DFT results

When N_{i}^× in Ba2S (P4/nmm, tetragonal) (barium-rich, 24 atoms/cell) is calculated with MACE-MPA-0 (machine-learned potential), the E_form is -1.4 eV.
When V_{Ba}^× (4-fold site) in Ba2Ag (P31m, trigonal) (barium-rich, 27 atoms/cell) is calculated with PET-MAD-S 1.6 (machine-learned potential), the E_form is 0.9 eV.